Computed values

Crystal  Case  Theory  Remark  Result
Ti:HfO$_{2}$ in the antipolar Pbca phase, 6.25 cation% Ti  ε$_{xx}$ = ε$_{yy}$ = +1% referred to the polar phase's (111) plane, this phase's own lowest-energy orientation, one SQS realization, Hf$_{30}$Ti$_{2}$O$_{64}$  r2SCAN+rVV10  -  effective coordination number of Ti 6.3; mean bond length of Ti 2.050 Å; effective coordination number of Hf 6.8; mean bond length of Hf 2.141 Å; effective coordination number of O 3.4; mean bond length of O 2.132 Å
perovskite SrTiO3  (110) film at -3% biaxial strain, space group Imm2  r2SCAN+rVV10  not checked against measurements  effective coordination number of Ti 6; largest displacement of Ti from its ideal site 0.04 Å; largest displacement of O from its ideal site 0.24 Å